Simulation summary

marcasite-type FeP2 (Pnnm), (010) surface, 14.0 Å film by LAK (remark: doubtful) → ionization potential 5.51 eV
Na2PdC2 (P-3m1), (11-20) surface, 6.7 Å film by GGA-PBEsol → ionization potential 3.97 eV
rhombohedral GeSb2Se2Te2 (0001) surface (R-3m, no. 166), 13.0 Å film by GGA-PBE → ionization potential 4.09 eV
Ga6TeSe5, ultrathin sheet by GGA-PBEsol (remark: doubtful) → ionization potential 5.70 eV
hexagonal sodium antimonide (0001) surface, 14.3 Å film by HSE06@PBE → ionization potential 3.15 eV [experiment: Na3Sb (P63/mmc): ionisation energy 3.1 eV (film, effective photoemission threshold of photocathode)]
monoclinic BiSbS3 (Cm, no. 8), ultrathin sheet, 2 layers by HSE06@PBE (remark: doubtful) → ionization potential 6.54 eV
trigonal Ge2SiC (11-20) surface (P3m1, no. 156), 7.0 Å film by DFT-LDA → ionization potential 4.53 eV
Cd2SeTe (R3m), (11-20) surface, 6.7 Å film by HSE06@PBE → ionization potential 5.87 eV
γ-CuBr (F-43m), (110) surface, 15.8 Å film by GGA-PBEsol (remark: doubtful: the cells may differ in a second way, such as a distortion that only some of them made, so their differences needn't come from the stated change) → ionization potential 5.10 eV
monoclinic In3AlGaN2As3 (010) surface (Cm, no. 8), 5.8 Å film by HSE03 → ionization potential 5.27 eV
alpha-quartz silica (0001) surface (P3121, no. 152), 5.5 Å film by GGA-PBE → ionization potential 8.23 eV [experiment: SiO2 (amorphous): ionisation energy 9.4 eV]
rhombohedral ZrSiC2 (11-20) surface (R3m, no. 160), 8.2 Å film by HSE06 hybrid DFT → ionization potential 4.04 eV
monoclinic ordered MoTe1.5S0.5 (Cm, no. 8), ultrathin sheet, 2 layers by rVV10 (remark: doubtful) → ionization potential 5.32 eV
boron nitride, neutral N vacancy defect in a sheet, 32-atom cell by DFT-LDA → ionization potential 3.44 eV
hexagonal-diamond germanium (11-20) surface (P63/mmc, no. 194), 6.0 Å film, hydrogen-capped by PBEsol+D3(BJ) → ionization potential 4.86 eV
Mg3Zn2O5 (Immm), (001) surface, 22.7 Å film by PBE+D2 → ionization potential 5.72 eV